Simulation summary

r2SCAN+D3(BJ) run on O2 Pd1 [No. 164] finished: E_form = -0.43 eV/atom
GGA-PBEsol run on Hf3 Sn8 Ti1 [No. 89] finished: E_form = -0.23 eV/atom
r2SCAN meta-GGA run on Cl1 F1 Na1 [No. 139] finished: E_form = -1.93 eV/atom
MACE-MPA-0 (machine-learned potential) run on AgCu4Sn [F-43m] finished: E_form = 0.03 eV/atom
r2SCAN meta-GGA run on Ag1 Ca1 Ge1 Si2 [No. 107] finished: E_form = -0.11 eV/atom
rVV10 run on Ga3 Li3 S1 Se5 [No. 8] finished: E_form = -0.68 eV/atom
r2SCAN meta-GGA run on Bi1 F5 Sn1 [No. 15] finished: E_form = -2.43 eV/atom
GGA-PBEsol run on C5 Nb2 Si2 Zr1 [No. 160] finished: E_form = 0.09 eV/atom
PET-OMAD-S (machine-learned potential) run on Ge1 Pb1 Si4 [No. 44] finished: E_form = 0.21 eV/atom
DFT-LDA run on As2 Ga3 In2 Sb3 [No. 160] finished: E_form = -0.15 eV/atom
GGA-PBEsol run on Hf5 Mg1 [No. 123] finished: E_form = 0.05 eV/atom
TM run on B1 Ga3 N2 P2 [No. 156] finished: E_form = -0.25 eV/atom
r2SCAN meta-GGA run on Cr1 Mg1 Ti2 [No. 123] finished: E_form = 0.13 eV/atom
GGA-PBEsol run on Ca1 O6 Sn2 Sr1 [No. 38] finished: E_form = -2.29 eV/atom
GGA-PBEsol run on Ba1 S3 Sn2 [No. 15] finished: E_form = -1.00 eV/atom
r2SCAN+D3(BJ) run on In1 P1 S3 [No. 36] finished: E_form = -0.44 eV/atom
DFT-LDA run on MgZrFe4 [F-43m] finished: E_form = -0.24 eV/atom
HSE06 hybrid DFT run on Cs2 F6 In1 Rb1 [No. 148] (remark: doubtful: it includes the strain energy of another functional's geometry) finished: E_form = -2.85 eV/atom
vdW-DF run on C2 N2 Ta1 Ti3 [No. 139] finished: E_form = -1.42 eV/atom
HSE06 hybrid DFT run on As1 Cu2 Na1 Te4 [No. 121] finished: E_form = -0.26 eV/atom
GGA-PBEsol run on MgYCo4 [F-43m] finished: E_form = -0.13 eV/atom
optB86b-vdW run on Ge1 In1 N2 Nb4 [No. 187] finished: E_form = -0.76 eV/atom
optB88-vdW run on Ag1 K5 O2 Po1 [No. 123] finished: E_form = -1.15 eV/atom
r2SCAN meta-GGA run on Br6 Mg1 Na2 Sn1 [No. 146] finished: E_form = -1.56 eV/atom
DFT-LDA run on Li2TeI3Br3 [Cm] finished: E_form = -1.09 eV/atom
RPA@r2SCAN run on PNS [P32] finished: E_form = -0.05 eV/atom
rev-vdW-DF2 run on Mg1 Sr1 Zn2 [No. 38] (remark: doubtful: it includes the strain energy of another functional's geometry) finished: E_form = -0.16 eV/atom
vdW-DF-cx run on Ta2NiAl3 [P63/mmc] finished: E_form = -0.47 eV/atom
GGA-PBEsol run on Ge1 S4 Sn1 [No. 7] finished: E_form = -0.32 eV/atom
GGA-PBEsol run on Bi1 P1 Y2 [No. 129] finished: E_form = -0.93 eV/atom
GGA-PBEsol run on S1 Se3 Te1 Zn5 [No. 8] finished: E_form = -0.63 eV/atom
r2SCAN meta-GGA run on As1 Ga1 In2 Sb2 [No. 115] finished: E_form = -0.27 eV/atom